DFT results

According to N12-SX, InAl2NAs2 (11-20) (P3m1, #156) (3.9 Å thin film) has a theoretical band gap of 2.47 eV.
At the HSE06 level, a neutral native oxygen interstitial (O_i) in ZnBi2MnO6 (R3, #146) (30 atoms per supercell, pure elements as reference) shows a defect formation energy of 1.32 eV.
According to PBEsol, MgZnHg2STe3 (Pm, #6) has an energy of formation of -0.40 eV/atom.
At the LDA level, a 2D form of WMoSSe3 (P2_1/m, #11) (1L) (remark: doubtful) shows an electron affinity of 3.96 eV.
According to r²SCAN, Pt7Ag4 (C2/m, #12) has a shortest distance between two atoms of 2.726 Å.
At the RS-DDH level, InGa2P3 (Pmn2_1, #31) shows a theoretical widest gap near the Fermi level of 1.869 eV and a theoretical gap between filled and empty levels of 1.869 eV.
According to PBEsol, Nb3CoC4 (Pm-3m, #221) has a bulk modulus of 310 GPa.
According to PBEsol, the (100) surface of BaY2NiO5 (Immm) (5.6 Å film) (remark: not the ground state) has an ionization energy of 3.24 eV.
At the PBEsol level, neutral interstitial hydrogen (H_i) in NdPd3S4 (Pm-3n, #223) (periodic cell with 32 atoms) shows a largest shift of a host atom of 0.053 Å.
According to HSE06, GeSiO4 (010) (Cmmm, #65) (12.3 Å thin film) has an ionization energy of 8.99 eV.
At the r²SCAN level, the (100) surface of TiV5 (Cmmm) (6.4 Å film) shows a density of states within about 0.2 eV of the Fermi level of 1.611 states/eV per atom.
At the PET-OMat-S (machine-learned potential) level, the (10-10) surface of YRhIn (P-62m) (19.2 Å film) shows a surface energy of 1.08 J/m2.
According to PET-OMAD-S (machine-learned potential), BaAg2GaGe (P4/nmm, #129) (remark: without LO-TO splitting) has a top optical phonon of 160 cm-1.
According to PBEsol, the (10-10) surface of Sn2GeSi (P-3m1) (3.7 Å film, hydrogen-capped) has a surface energy relative to the bulk and H2 molecules of 0.224 J/m².
At the r²SCAN level, arsenic replacing sulfur (AsS) (next to 4 Bi) in SrBi2S4 (Cmcm, #63) (doped with 6.25% arsenic) shows a net spin moment of the cell of 1 μB and a largest spin moment on one atom of 0.579 μB.
At the r²SCAN level, neutral antisite tungsten on the aluminum sublattice (WAl) (next to 6 Al and 6 Ti) in Ti3WAl2C2 (P3m1, #156) (periodic cell with 32 atoms) shows a mean outward shift of the defect site's first shell of neighbours of -0.010 Å and a largest shift of a host atom of 0.030 Å.